- Ni3PtCo3Fe [No. 166]: r2SCAN lattice parameter a 5.054 Å, c-axis lattice parameter 12.48 Å